{"formula": "SrZn2InGa", "sg": "I4mm", "case": "neutral Zn-on-Sr antisite, 25-atom cell", "xc": "PBEsol", "density of electronic states g(E) within roughly 0.4 eV on either side of the Fermi level [states/eV per atom]": 0.359}
{"formula": "Sn2SiGe3", "sg": "Pmm2", "case": "bismuth substitutional on germanium (next to 2 Ge and 2 Si), sublattice concentration 1/12", "xc": "HSE06", "density of electronic states g(E) within roughly 0.4 eV on either side of the Fermi level [states/eV per atom]": 0.166}
{"formula": "Al2S3", "sg": "C2/m", "xc": "vdW-DF2", "calculated maximum gap around the Fermi energy [eV]": 1.812, "calculated E_gap (HOMO-LUMO) [eV]": 1.812, "experimental value": "Al2S3 (wurtzite): band gap 4.1 eV (298 K)"}
{"formula": "Sc2Se", "sg": "Pnma", "case": "(100) slab, film thickness 7.2 Å", "xc": "r2SCAN", "density of electronic states g(E) within roughly 0.2 eV on either side of the Fermi level [states/eV per atom]": 0.966}